Task: estimate the rVV10 result for a neutral Se vacancy (next to 1 Sn and 2 Zr) in Hf2ZrSn2Se10 (P-1) (30-atom cell, from the pure elements).
Answer: formation energy 1.29 eV

Q: What does DFT (PBEsol) give for the (010) surface of V2IrTe6 (C2/m) (4.0 Å film)?
A: The density of states within about 0.2 eV of the Fermi level is 0.573 states/eV per atom, the spin polarisation near the Fermi level is 11.29 % and the largest spin moment on one atom is 1.173 μB.

Task: estimate the DFT (PBEsol) result for the LaScSe₂ (11-20) surface (R-3m) (7.9 Å film).
Answer: density of states within about 0.2 eV of the Fermi level 0.704 states/eV per atom

Task: estimate the HISS result for Pd on the Cu site (Pd_Cu) (site 2 of 2) in ordered Ba₀.₅Sr₁.₅Cu (C2/m) (1 in 12).
Answer: density of states within about 0.4 eV of the Fermi level 0.703 states/eV per atom